DFT results

a single Ti adatom at an A step (with a square microfacet) of Cu(111) / r²SCAN+rVV10 (remark: the adatom is metastable, as it's lower once it enters or rearranges the surface) / dNN(Cu) at the step foot 2.50 angstrom / adatom Bader charge at the step's foot 1.10 e / absolute Hirshfeld spin moment at the foot of the step 1.63 μ_B